Computed values

Crystal & Symmetry & System & Theory & Remark & Ta site-projected magnetic moment inside the PAW augmentation sphere, defect charge +4 [μB] & Ta site-projected magnetic moment inside the PAW augmentation sphere, defect charge +3 [μB] & Ta site-projected magnetic moment inside the PAW augmentation sphere, defect charge -1 [μB] & Ta site-projected magnetic moment inside the PAW augmentation sphere, defect charge -2 [μB] \\
\hline
Ge4SeS3 & P-1 & interstitial Ta, an ordered alloy & r2SCAN+rVV10 & the spin is unsure; a lower state may be missing; this charge state isn't settled & 0.51 & 0.92 & 0.89 & 0.55 \\